DFT results

| compound | system | functional | remark | free surface segregation energy, bulk RuAl substitutional site → RuAl fracture surface (negative when surface-bound) [eV] |
|---|---|---|---|---|
| RuAl(110)/SiO2(0001) coincidence interface (α-quartz, O-terminated), P on Al site | one solute per 1.26 nm² of interface, lattice-matched at 10:6 surface cells with a 0° twist, mismatch strain of 1.1% and -1% taken up by SiO2 | r2SCAN | not checked against measurements; an idealized interface, with no sites tried inside the SiO2; the partner has distorted; may not be fully relaxed; the host has moments that may be an artifact; the interface was relaxed in a higher electronic state; the conductor would break within itself first; the fracture surfaces are metastable; the bare oxygen-rich face may have a lower form | -0.58 |